Within r2SCAN, ZrNbN (space group P4/nmm) is found to have a D_calc of 7.58 g cm⁻³, an energy above the convex hull of competing phases of 42 meV per atom, a cohesive energy of 6.90 eV atom⁻¹ and a DOS at E_F of 0.46 per eV per atom.